Formula & Space group & Case & Theory & Remark & Net spin on all the Hf atoms [electrons] & Net spin on all the La atoms [electrons] & Net spin on all the O atoms [electrons] & Net spin on all the Si atoms [electrons] & Net spin on all the Zr atoms [electrons] \\
\hline
HZO (HfZrO4) & #7 & pair made of a substitutional lanthanum impurity at the zirconium site and a substitutional silicon impurity at the hafnium site, spin-1/2 center of approximate C1 symmetry in the 0 charge state, polar o-phase, Hf and Zr ordered on alternate (001) planes & PBEsol on HSE06 geometries & a lower, rearranged state exists & -0.01 & 0.00 & 1.02 & 0.00 & -0.01 \\